{"compound": "orthorhombic LaScO3", "space_group": "Pnma", "method": "r2SCAN", "depth of the self-trapped hole's level [eV]": 1.13, "hole self-trapping energy [eV]": 0.338}